At the RPBE//r2SCAN+rVV10 level, the reaction AsH3(g) + H* → AsH2* + H2(g) (exchange with a surface group; the two bonds swap partners) at a surface Si atom at a step's edge on H-terminated Si(001)-(2×1) with nonrebonded SB steps (in-plane supercell area 4.73 nm²) (remark: not checked against measurements) shows a surface reaction barrier from the adsorbed reactant, E_act of 2.08 eV, an ETS − E(separated reactants) of 2.24 eV, a reverse barrier height with respect to the products in their adsorbed state of 2.14 eV and a max(Ej − Ei) over all states i and later states j of the reaction path, including the desorbed state of 2.24 eV.
At the BEEF-vdW on rescaled rev-vdW-DF2 geometries level, Pt in place of one Ru atom 1.3 Å below the Al-terminated RuAl(100) surface (remark: the same calculation in rev-vdW-DF2 missed its lab check on pure metals) shows a Pt-for-Ru substitution energy vs. solid platinum and ruthenium of -0.76 eV and a seg. energy (ref. like site at depth 4.3 Å, negative favors this site) of 0.49 eV.
According to HSE06-D3(BJ)//r2SCAN+rVV10 with a ωB97M-V cluster correction, the reaction Ge2H6(g) → GeH3* + GeH3* (dissociative adsorption; GeH3 goes to the Si atom and GeH3 to the Ge atom) at the two atoms of one dimer (bare Si and bare Ge) on otherwise hydrogen-covered Si0.5Ge0.5(001)-(2×1) surface, epitaxially strained to the Si lattice parameter (−2.0%) (in-plane supercell area 2.36 nm²) (remark: r2SCAN+rVV10 missed its lab check on barriers; a lower path may exist; one random arrangement of the alloy) has a surface reaction barrier from the adsorbed reactant, E_act of 1.05 eV, an ETS − E(separated reactants) of 0.31 eV and an energetic span δE, max(Ej − Ei) with state j after state i of 1.05 eV.
At the B3LYP-D4/C-PCM level, the second transition state in the aqueous cleavage of the Si-Sn bond of SiH2(OH)-SnH3 (a cluster model of SiGeSn) by water (3 further explicit waters, in pure water, direct path with no adduct; at this point: H transfer) shows a d(Si–Sn) for the bond to the leaving group of 4.541 Å and an imaginary frequency magnitude of 1309 cm^-1.
According to r2SCAN+rVV10, the etch step (*N)2SiF2 + HF(g) → (*N)SiF3 + *NH (HF breaking the Si-N back bond; once the site has reacted with 1 HF) on amorphous Si3N4 with F and NH surface densities of 4.3 and 4.3 nm⁻², respectively (Si site with initial bond lengths Si-F 1.58, 1.58 Å and Si-N 1.72, 1.74 Å, breaking the 1.72 Å bond, 1.16 nm² cell) (remark: its edge-sharing tetrahedra may be unusually reactive; one patch of a glass that a learned potential made; one site of one small amorphous model; the surface is metastable, as it has a lower form) has a length of the new silicon–fluorine bond in the reaction product of 1.57 Å and a length of the new nitrogen–hydrogen bond in the reaction product of 1.01 Å.
According to r2SCAN+rVV10, the reaction O-SiPh(OMe)2* + H2O → O-SiPh(OH)(OMe)* + MeOH (co-reactant's ligand exchange; following O-H* + SiPh(OMe)3 → O-SiPh(OMe)2* + MeOH; the grafted Si is bonded to one O of the surface) on SiO2(101) surface (α-cristobalite) bearing 4.9 OH/nm² as single silanols (in-plane supercell area 1.63 nm²) (remark: this method missed its lab check on barriers; a higher saddle may lie on the way) has a surface reaction barrier from the adsorbed reactant, E_act of 1.22 eV, an ETS − E(separated reactants) of 0.41 eV and a reverse barrier height with respect to the products in their adsorbed state of 1.09 eV.
According to r2SCAN-D4//ωB97X-D3(BJ), Cl⁻ production by DEA to gas-phase AsFCl with AsF as the neutral fragment (remark: not checked against measurements) has a thermodynamic threshold (T = 0 K) of -0.17 eV.
According to vdW-DF2, 1,2,4-triazole adsorbed on bare RuO2(110) (molecular adsorption, coverage 0.85 nm⁻²) has a shortest adsorbate–surface N–Ru distance of 2.19 Å.
According to DFT-HSE06, the N_O defect in amorphous InGaZnO4 (mean over 6 sites with 1 In + 2 Ga + 1 Zn around the defect's anion, Fermi level at the conduction band minimum, against ½N2 and ½O2) (remark: a learned potential made the glass; not checked against measurements, and a related check on crystals missed) has a formation energy of the defect in the -1 charge state of 3.73 eV.
According to DFT-r2SCAN, a Zn atom (bonded to 4 O; 3.42 Å from the defect) at interstitial H (charge +1; as a hydroxyl; nearest metals Ga at 2.3 Å, Zn at 2.4 Å, Zn at 2.5 Å, Zn at 2.6 Å and In at 3.1 Å) in amorphous 1:1:2 indium-gallium-zinc oxide (remark: such values missed their lab check; a learned potential made the glass) has a nuclear quadrupole coupling constant C_Q of ⁶⁷Zn of -24.8 MHz and an electric field gradient asymmetry parameter of 0.53.
At the harmonic transition-state theory on RPBE//rev-vdW-DF2 level, the reaction CCHC(C)O* → CCC(C)O* + H* on Mo(321) shows a log10(kf/s⁻¹) at 200 °C of 4.3, a log10(kf/s⁻¹) at 300 °C of 5.9, a log10(kf/s⁻¹) at 400 °C of 7.0 and a common logarithm of the rate constant of the back reaction in s⁻¹ per site, at 300 °C and unit coverages of 4.8.
At the ωB97M(2) with measured sublimation enthalpies level, the reaction RhCp(CO)2(g) + 5 HCOOH(g) → Rh(s) + 12 CO(g) + 15/2 H2(g) (remark: the same calculation in ωB97M-V missed its lab check) shows a reaction enthalpy at 298 K of 7.91 eV.